Calculated properties

formula	system	theory	remark	result
cleavage of the Si-N bond in SiF3-N(SiH3)2 (a Si3N4 model cluster) by aqueous F⁻	associative path, 1 extra explicit water, 1 M etchant	ωB97M-V/C-PCM//B3LYP-D4	this method missed its lab check; with so few waters the separated reactants lie too high, so the etchant seems too reactive	G_rel of the 4th TS (Si–N bond-breaking step, 25 °C, separated reactants as reference) -67.6 kJ/mol; Gibbs free energy of the product complex relative to the separated reactants at 25 °C -94.6 kJ/mol
the aqueous cleavage of the Ge-N bond of GeF3-NHGe(OH)3 (a cluster model of the oxidised surface of a nitride of Ge) by HF2⁻	3 further explicit waters, etchant at 1 mol/L, associative path	ωB97M-V/SMD//B3LYP-D4	this method missed its lab check	Gibbs energy of the fourth transition state relative to the separated reactants, Ge-F forms and H transfer, 25 °C -30.3 kJ/mol; G(INT4, adduct) − G(separated reactants) at 25 °C -90.9 kJ/mol; free energy of TS5 (2 H transfers) relative to isolated reactants at 25 °C -66.8 kJ/mol; free-energy difference at 25 °C (fifth intermediate, an adduct, minus separated reactants) -89.8 kJ/mol; Gibbs energy of the sixth transition state relative to the separated reactants (Ge-N breaks and H transfer, 25 °C) -42.8 kJ/mol; Gibbs free energy of the product complex relative to the separated reactants at 25 °C -113.0 kJ/mol